Crystal & Symmetry & Method & Result \\
\hline
Ca2In6Pd & No. 164 & DFT (r2SCAN) & absorptive part of the interband relative permittivity at 0.5 eV 97; absorptive part of the interband relative permittivity at 0.75 eV 69; absorptive part of the interband relative permittivity at 1 eV 54; absorptive part of the interband relative permittivity at 1.25 eV 36; absorptive part of the interband relative permittivity at 1.5 eV 23; absorptive part of the interband relative permittivity at 2 eV 13 \\
BaPdAlSi2 & I-4m2 & DFT (r2SCAN) & absorptive part of the interband relative permittivity at 3 eV 13; absorptive part of the interband relative permittivity at 5 eV 8.4 \\
AlBaCu & No. 62 & DFT (r2SCAN) & absorptive part of the interband relative permittivity at 3 eV 13; absorptive part of the interband relative permittivity at 5 eV 5.1 \\
IrMg3 & No. 185 & DFT (r2SCAN) & absorptive part of the interband relative permittivity at 0.5 eV 50; absorptive part of the interband relative permittivity at 0.75 eV 48; absorptive part of the interband relative permittivity at 1 eV 31; absorptive part of the interband relative permittivity at 1.25 eV 26; absorptive part of the interband relative permittivity at 1.5 eV 22; absorptive part of the interband relative permittivity at 2 eV 17 \\
Rh9V2W & No. 123 & DFT (r2SCAN) & absorptive part of the interband relative permittivity at 0.5 eV 25; absorptive part of the interband relative permittivity at 0.75 eV 49; absorptive part of the interband relative permittivity at 1 eV 78; absorptive part of the interband relative permittivity at 1.25 eV 78; absorptive part of the interband relative permittivity at 1.5 eV 65; absorptive part of the interband relative permittivity at 2 eV 64 \\
Co4InMn & No. 216 & DFT (r2SCAN) & absorptive part of the interband relative permittivity at 3 eV 12; absorptive part of the interband relative permittivity at 5 eV 6.5 \\
AgInY & No. 62 & DFT (r2SCAN) & absorptive part of the interband relative permittivity at 3 eV 9.3; absorptive part of the interband relative permittivity at 5 eV 7.8 \\
Au2La3Rh & No. 12 & DFT (r2SCAN) & absorptive part of the interband relative permittivity at 3 eV 12; absorptive part of the interband relative permittivity at 5 eV 7.1 \\
Al3Rh4Ti & No. 123 & DFT (r2SCAN) & absorptive part of the interband relative permittivity at 3 eV 15; absorptive part of the interband relative permittivity at 5 eV 9.1 \\
Ca2Ga4NiZn3 & No. 115 & DFT (r2SCAN) & absorptive part of the interband relative permittivity at 3 eV 12; absorptive part of the interband relative permittivity at 5 eV 6.5 \\
Hf3Te4 & No. 176 & r2SCAN+rVV10 & absorptive part of the interband relative permittivity at 0.5 eV 34; absorptive part of the interband relative permittivity at 0.75 eV 32; absorptive part of the interband relative permittivity at 1 eV 35; absorptive part of the interband relative permittivity at 1.25 eV 14; absorptive part of the interband relative permittivity at 1.5 eV 8.1; absorptive part of the interband relative permittivity at 2 eV 6.8 \\
TiNbCu4 & Immm & DFT (r2SCAN) & absorptive part of the interband relative permittivity at 0.5 eV 28; absorptive part of the interband relative permittivity at 0.75 eV 21; absorptive part of the interband relative permittivity at 1 eV 21; absorptive part of the interband relative permittivity at 1.25 eV 32; absorptive part of the interband relative permittivity at 1.5 eV 44; absorptive part of the interband relative permittivity at 2 eV 42 \\
Ca4PdSr & No. 71 & DFT (r2SCAN) & absorptive part of the interband relative permittivity at 0.5 eV 90; absorptive part of the interband relative permittivity at 0.75 eV 45; absorptive part of the interband relative permittivity at 1 eV 23; absorptive part of the interband relative permittivity at 1.25 eV 14; absorptive part of the interband relative permittivity at 1.5 eV 7.5; absorptive part of the interband relative permittivity at 2 eV 3.9 \\
CuIn8Sr2 & No. 123 & DFT (r2SCAN) & absorptive part of the interband relative permittivity at 3 eV 6.4; absorptive part of the interband relative permittivity at 5 eV 4.3 \\
PSiTi4 & No. 124 & DFT (r2SCAN) & absorptive part of the interband relative permittivity at 0.5 eV 62; absorptive part of the interband relative permittivity at 0.75 eV 38; absorptive part of the interband relative permittivity at 1 eV 35; absorptive part of the interband relative permittivity at 1.25 eV 30; absorptive part of the interband relative permittivity at 1.5 eV 28; absorptive part of the interband relative permittivity at 2 eV 22 \\
Ag3La5 & No. 193 & DFT (r2SCAN) & absorptive part of the interband relative permittivity at 0.5 eV 98; absorptive part of the interband relative permittivity at 0.75 eV 64; absorptive part of the interband relative permittivity at 1 eV 44; absorptive part of the interband relative permittivity at 1.25 eV 35; absorptive part of the interband relative permittivity at 1.5 eV 28; absorptive part of the interband relative permittivity at 2 eV 15 \\
Cu8YZn3 & No. 156 & DFT (r2SCAN) & absorptive part of the interband relative permittivity at 0.5 eV 171; absorptive part of the interband relative permittivity at 0.75 eV 69; absorptive part of the interband relative permittivity at 1 eV 48; absorptive part of the interband relative permittivity at 1.25 eV 35; absorptive part of the interband relative permittivity at 1.5 eV 25; absorptive part of the interband relative permittivity at 2 eV 14 \\
CaMg7 & No. 225 & DFT (r2SCAN) & absorptive part of the interband relative permittivity at 0.5 eV 121; absorptive part of the interband relative permittivity at 0.75 eV 34; absorptive part of the interband relative permittivity at 1 eV 19; absorptive part of the interband relative permittivity at 1.25 eV 9.7; absorptive part of the interband relative permittivity at 1.5 eV 7.4; absorptive part of the interband relative permittivity at 2 eV 3.6 \\
Ni3Si (trinickel silicide) & No. 194 & DFT (r2SCAN) & absorptive part of the interband relative permittivity at 3 eV 8.5; absorptive part of the interband relative permittivity at 5 eV 8.0 \\
Ta5N6 & P63/mcm & DFT (r2SCAN) & absorptive part of the interband relative permittivity at 0.5 eV 22; absorptive part of the interband relative permittivity at 0.75 eV 14; absorptive part of the interband relative permittivity at 1 eV 11; absorptive part of the interband relative permittivity at 1.25 eV 12; absorptive part of the interband relative permittivity at 1.5 eV 16; absorptive part of the interband relative permittivity at 2 eV 19 \\
Ru6Sc5Si & No. 71 & DFT (r2SCAN) & absorptive part of the interband relative permittivity at 3 eV 15; absorptive part of the interband relative permittivity at 5 eV 16 \\
Sr2MgRh4P3 & P-4m2 & DFT (r2SCAN) & absorptive part of the interband relative permittivity at 0.5 eV 44; absorptive part of the interband relative permittivity at 0.75 eV 39; absorptive part of the interband relative permittivity at 1 eV 38; absorptive part of the interband relative permittivity at 1.25 eV 26; absorptive part of the interband relative permittivity at 1.5 eV 17; absorptive part of the interband relative permittivity at 2 eV 15 \\
B4Ta2V & No. 71 & DFT (r2SCAN) & absorptive part of the interband relative permittivity at 0.5 eV 50; absorptive part of the interband relative permittivity at 0.75 eV 30; absorptive part of the interband relative permittivity at 1 eV 28; absorptive part of the interband relative permittivity at 1.25 eV 27; absorptive part of the interband relative permittivity at 1.5 eV 20; absorptive part of the interband relative permittivity at 2 eV 19 \\
Rh5TaTi2 & No. 55 & DFT (r2SCAN) & absorptive part of the interband relative permittivity at 0.5 eV 75; absorptive part of the interband relative permittivity at 0.75 eV 54; absorptive part of the interband relative permittivity at 1 eV 39; absorptive part of the interband relative permittivity at 1.25 eV 38; absorptive part of the interband relative permittivity at 1.5 eV 34; absorptive part of the interband relative permittivity at 2 eV 29 \\